| Crystal | Space group | Case | Theory | Remark | Result |
|---|---|---|---|---|---|
| amorphous phase of GeSe2 | - | one Cl2 molecule | PBE0-D3(BJ) on r2SCAN+rVV10 geometries | not checked against measurements; a learned potential made the glass; for the intact gas, which may also react with the glass; in some cells the gas is partly an ion, which semilocal DFT favours | solution energy E_sol at the lowest-energy site (gas-phase reference, negative = bound, median over 5 simulation cells) -0.50 eV |
| an extra Ti atom in organosilicate glass (SiCOH) with two methyl groups to three Si | - | charge +1, Fermi level at mid-gap, mean over cells' lowest sites | r2SCAN+rVV10 on r2SCAN geometries | not checked against measurements; the glass is a bond-switching model | formation energy in the Ti-rich limit (bulk Ti reference) 1.27 eV; incorporation energy relative to an isolated Ti atom -3.61 eV |
| reaction AlH3(N(CH3)3)* → AlH3* + N(CH3)3* on Al/Rh-terminated RhAl(110) precovered with 3.0 CH2CHCH2 per nm² | - | supercell area of 1.01 nm² | harmonic transition-state theory on RPBE//rev-vdW-DF2 | only an estimate, as no saddle converged; may be too fast, as any rise to the separated fragments isn't counted | log10 of the rate constant of the forward reaction in s⁻¹ at 200 °C 12.2; log10 of the rate constant of the forward reaction in s⁻¹ at 300 °C 12.4; log10 of the rate constant of the forward reaction in s⁻¹ at 400 °C 12.7; log10 γ (reaction probability per gas-phase collision with the surface, no blocking by the layer, 300 °C) 0.0 |
| Al(CH3)Cl2* on Al-terminated D0₂₃ (tI16) ZrAl3(110) | - | - | rev-vdW-DF2 | - | nearest surface Zr distance from adsorbate Al 2.93 Å; shortest bond from adsorbate Al to surface Al 2.95 Å; nearest surface Al distance from adsorbate Cl 2.33 Å; Al–C bond distance in the adsorbate 1.97 Å; C–H bond distance in the adsorbate 1.10 Å; longest aluminum-chlorine bond length in the adsorbate 2.43 Å |
| a-In–Ga–Zn–O with cation ratio In:Ga:Zn = 1:3:6 | - | Zn atom (bonded to 4 O; 3.79 Å from the defect) at an O vacancy holding one H (charge -1; as H on metal; the missing O was bonded to 1 In, 1 Ga and 2 Zn; nearest metals Zn at 1.9 Å, Zn at 2.0 Å, Ga at 2.0 Å, In at 2.2 Å and Zn at 2.8 Å) | r2SCAN | such values missed their lab check; a learned potential made the glass; it may ionize in a larger cell; metals trap two of the electrons, and in HSE06 such forms are almost never as stable as charge +1 | ⁶⁷Zn NMR quadrupolar coupling parameter C_Q 26.6 MHz; asymmetry parameter of the nuclear quadrupole interaction 0.81 |
| V_O–OH complex near the Si4O5N2/Si(001) interface | - | depth in a-Si4O5N2 = 0.3 Å, relative to interface 1 | HSE06 | one site in one model; shallow levels aren't counted; a lower structure may be missing; a nearby site is lower; a lower state of another sort isn't counted; its depth differs with its charge | equilibrium charge state at EF = E_VBM of Si 1 e; equilibrium defect charge for the Fermi level at EC of Si -1 e |
| MoCl5 on the clean bixbyite In2O3(111) surface | - | coverage 0.56 per nm², reacted: split into MoOCl3 (with O from the surface, on In and O) and 2 × Cl (on In), 2 Mo-Cl bonds opened | r2SCAN+rVV10 | not checked against measurements; other products may be lower | adsorption energy with surface reaction, referenced to the gas-phase molecule (exothermic negative) -5.82 eV |
| HfZrO4 (hafnium zirconium oxide) | Pc, No. 7 | defect pair of a substitutional Ga impurity at the Hf site and a substitutional Ta impurity at the Hf site, polar orthorhombic phase, Hf and Zr in alternate (001) planes, charge -1, spin 1/2, about C1 symmetry, nucleus: Zr with 7 O at 2.03 to 2.29 Å, 3.44 Å from the atom with the most spin | DD-PBE0 on HSE06 geometries | hardly checked against measurements for such a metal; the isotropic part is numerically unsure by about 3 MHz; the isotropic part lacks core polarization | ⁹¹Zr isotropic hyperfine coupling constant -6.94 MHz |
| Pd2Al3 intermetallic | P-3m1, No. 164 | suspended (0001)-oriented film, 0.52 nm in thickness,, slab of 5 atomic layers cleaved to leave Al 1.02 Å above the underlying Pd plane on each face | RPBE on rescaled r2SCAN geometries | - | density of states at the Fermi level 0.285 states/(eV atom) |
| aqueous cleavage of the Ge-Ge bond of GeH2-Ge on an edge of a ten-atom cage cut from germanium and capped with H, as on a (100) face (a cluster model of germanium) by HF | - | 3 extra explicit H2O, [etchant] = 1 M, direct route, no adduct | ωB97M-V/C-PCM//B3LYP-D4 | this method missed its lab check; the change with temperature is unreliable; ωB97M-V's barriers for Ge and SiGe are far above those from measured etch rates | log₁₀(k_TST/s⁻¹) per bond (80 °C, [etchant] = 1 M) -14.1 |
| interstitial H in amorphous In-Hf-Zn-O with an In:Hf:Zn atomic ratio of 3:1:2 | - | N = 145 atoms, sample 6 | HISS | a learned potential made the glass; not checked against measurements | Ec − E(+1/-1) between the ground-state sites of the two charge states (q = -1: hydride only) -0.44 eV; (+1/-1) charge transition level below the conduction band minimum, between the most stable site of each charge state 0.09 eV |
| pristine W(110) | - | C atom (in CH3; bonded to 3 H, and to 3 W of the surface) of reacted SiMe3(NHSiMe3) (split into C5H16NSi2 (on W) and CH3 (on W)), θ = 0.88 nm⁻² | r2SCAN ΔSCF on r2SCAN+rVV10 geometries | not checked against measurements; other products may be lower | core-level C 1s binding-energy shift (relative to C bonded to 3 H and Si in gaseous SiMe3(NHSiMe3), after adding the adsorbate-free surface's work function) -0.27 eV |
| the gas-phase abstraction GeCl2 + SiCl3 → GeCl + SiCl4 | - | - | ωB97X-D3(BJ) | - | ΔrS(298 K, 1 bar) -38.0 J/(mol K); ZPE correction to ΔH_rxn 2.8 kJ/mol |
| interstitial H in amorphous Sn-Zn oxide (Sn:Zn = 1:1) | - | mean over sites | HISS | a learned potential made the glass; not checked against measurements; only 5 of 18 sites gave a value; in r2SCAN it would probably ionise first at most sites; a larger cell would probably lower r2SCAN's barrier at some sites | lowest Eb, metal-bound H → OH, single hop, charge -1 0.93 eV |
| t-phase HfO2 (space group P42/nmc) with 3.12 cation% Ca and 3.12 cation% Mo | - | fully relaxed Hf30CaMoO64 supercell, one special quasi-random structure | HSE06 on r2SCAN+rVV10 geometries | the same calculation in r2SCAN+rVV10 missed its lab check | ΔE vs. Pca2_1 36.2 meV per formula unit |
| Cl adsorbed on clean Au(111), coverage 13.7 nm⁻² | - | removal of one surface atom as AuCl(g), 0.87 nm² supercell | rev-vdW-DF2//r2SCAN+rVV10 | not checked against measurements; a rebuilt layer, which a real surface needn't reach; an upper bound | ΔE_removal at the most favorable site found, with any ligands drawn from the surface 2.60 eV |